r2SCAN+rVV10 run on Li2PdBr6 (#162) finished: energy spacing of the two uppermost valence bands = 0.00 eV
r2SCAN+rVV10 run on C8H7NO6 (#11) finished: energy spacing of the two uppermost valence bands = 0.00 eV
r2SCAN+rVV10 run on ordered TlI0.5Cl0.5 (#160) finished: energy spacing of the two uppermost valence bands = 0.86 eV
r2SCAN+rVV10 run on Cs3NbTe2S2 (#42) finished: energy spacing of the two uppermost valence bands = 0.09 eV
DFT (r2SCAN) run on barium tetrafluoroborate (#166) finished: energy spacing of the two uppermost valence bands = 0.00 eV
DFT (r2SCAN) run on Ca3HgF8 (Pm-3m) finished: energy spacing of the two uppermost valence bands = 0.25 eV
DFT (r2SCAN) run on Na2MgS2 (#72) finished: energy spacing of the two uppermost valence bands = 0.03 eV
r2SCAN+rVV10 run on C4H6O2N2 (#14) finished: energy spacing of the two uppermost valence bands = 0.00 eV
DFT (r2SCAN) run on CsTlHg2F8 (P2/m) finished: energy spacing of the two uppermost valence bands = 0.02 eV
DFT (r2SCAN) run on CsH5I2O6F4 (#14) finished: energy spacing of the two uppermost valence bands = 0.00 eV
r2SCAN+rVV10 run on ordered In0.5Al0.5Se (#2) finished: energy spacing of the two uppermost valence bands = 0.99 eV
DFT (r2SCAN) run on Hg2CdO2(SO4) (#2) finished: energy spacing of the two uppermost valence bands = 0.41 eV
DFT (r2SCAN) run on NaTlCa2F8 (#47) finished: energy spacing of the two uppermost valence bands = 0.37 eV
r2SCAN+rVV10 run on Cs2KInI4 (#10) finished: energy spacing of the two uppermost valence bands = 1.11 eV
r2SCAN+rVV10 run on RaMg2Sb2 (P-3m1) finished: energy spacing of the two uppermost valence bands = 0.00 eV
DFT (r2SCAN) run on suolunite (Ca2Si2O5(OH)2·H2O) (#43) finished: energy spacing of the two uppermost valence bands = 0.00 eV
r2SCAN+rVV10 run on CsAuI6 (P-1) finished: energy spacing of the two uppermost valence bands = 0.14 eV
r2SCAN+rVV10 run on Cs2Na2ZnAs2 (#166) finished: energy spacing of the two uppermost valence bands = 0.00 eV
DFT (r2SCAN) run on Ba2Cu2ZrS5 (#12) finished: energy spacing of the two uppermost valence bands = 0.06 eV
r2SCAN+rVV10 run on In5P3S3 (#25) finished: energy spacing of the two uppermost valence bands = 0.17 eV
DFT (r2SCAN) run on ordered CeTa0.5Nb0.5N3 (#14) finished: energy spacing of the two uppermost valence bands = 0.09 eV
DFT (r2SCAN) run on CdVO3Cl (#62) finished: energy spacing of the two uppermost valence bands = 0.00 eV
DFT (r2SCAN) run on FrPaB2O6 (Pmn21) finished: energy spacing of the two uppermost valence bands = 0.00 eV
DFT (r2SCAN) run on GaRhF6 (R-3) finished: energy spacing of the two uppermost valence bands = 0.03 eV